formula & space group & system & experimental value & functional & theoretical band gap [eV] \\
\hline
trigonal Hf1 Mg1 N2 & P3m1 & - & - & B3PW91 & 3.89 \\
MoO3-II & P21/m & -0.5% biaxial strain in the (001) plane & unstrained MoO3 (Pnma): band gap = 2.9 eV & M06 & 4.03 \\
orthorhombic Bi1 Ca2 O6 Ta1 & Amm2 & - & - & PBE0@PBE & 5.03 \\
MgPb2Zn3Te6 & P3m1 & - & - & PBEsol+D3(BJ) & 0.85 \\
K2Pb2AsP & R3m & - & - & vdW-DF2 & 0.42 \\
NbWS5 & P21/m & on the lattice of NbWSe5 & - & r2SCAN+rVV10 & 0.00 \\
orthorhombic Al2 S3 & Imm2 & - & Al2 S3 (wurtzite): band gap = 4.1 eV (298 K) & GLLB-SC & 4.09 \\
tetragonal As1 Ba1 H1 Mg1 & P4/nmm & - & - & PBEsol+D3 & 1.11 \\
tetragonal As4 Au1 Hf2 & P$\bar{4}$m2 & at the lattice parameters of Hf$_2$CuAs$_4$ & - & DFT-r2SCAN & 0.00 \\
orthorhombic Ru6 Ti5 W1 & Cmmm & at the lattice parameters of WRu$_6$Al$_5$ & - & HSEsol & 0.00 \\
rhombohedral Au1 Ba1 Ga1 Pd1 & R3m & - & - & TPSS & 0.00 \\
trigonal Mo2 S5 Te1 W1 & P3m1 & - & - & HSE06+D3(BJ) & 0.44 \\
tetragonal Mg1 O5 Sr4 & I4/m & - & - & DFT-HSE06 & 5.04 \\
orthorhombic Co2 Mo1 Si3 Ti3 & Amm2 & - & - & HSEsol+SOC & 0.00 \\
tetragonal Au5 Zn3 & P4/mmm & biaxial ε$_∥$ = +1%, (001) plane & - & r2SCAN+D4 & 0.00 \\
orthorhombic Al3 Nb1 Ru4 & Cmmm & biaxial ε$_∥$ = +1.6%, (100) plane & - & LDA (VWN) & 0.00 \\